Computed values

According to r2SCAN, Si at the (221)[1-10] Σ9 STGB of bcc Mo (occupying Mo lattice sites, 3.36 solutes per nm²) has a shortest Si-Mo distance of 2.40 Å, a Bader charge of the Si solute of -0.56 e and an expansion normal to the boundary, relative to the clean one of -0.14 Å.